LiLuTe6 [Pm-3m] was studied in r²SCAN+rVV10, where its density equals 6.55 g/cm³, its energy above competing phases equals 214 meV/atom, its cohesive energy equals 3.17 eV/atom and its states at Fermi level equals 0.33 per eV per atom.
Within HSE06, Cd2GeO4 [I4/mmm] is found to have a net moment of 0.0 μB per atom.
Co3Sn2Si [P6/mmm] was studied in r²SCAN, where its largest atomic moment equals 0.81 μB, its magnetisation equals 0.00 T, its size of the spin polarisation at Fermi level equals 0.0 % and its lead of parallel spins over the best other order equals -9 meV per magnetic atom.
Ra2BaI3F3 [P4/nmm] was studied in r²SCAN, where its volume equals 31 Å³ per atom.
Within the Bethe-Salpeter equation (on r²SCAN's bands), BaMgAs2O7 [P-1] is found to have a total oscillator strength of the first bright exciton of 0.10 per nm³, a height of the lowest singlet exciton above the lowest triplet of 370.0 meV, a best-polarised oscillator strength of the first bright exciton of 0.3 per nm³, a binding energy of the lowest singlet exciton by the Bethe-Salpeter equation of 1.014 eV, a height of the first bright exciton above the lowest singlet of 81 meV and a separation of the lowest singlet from the first that isn't dark of 81 meV.
Within HSE06+D3, WMo2Te6 [R3m] is found to have a calculated least direct gap of 1.42 eV, a density of 8.98 g/cm³ and an energy above competing phases of 25 meV/atom.
ordered ZrSe1.5S0.5 [Pm] was studied in HSE06+D3, where its calculated band gap equals 0.7 eV.
Y2MgGa2 [P4/mbm] was studied in r²SCAN, where its volume equals 23 Å³ per atom.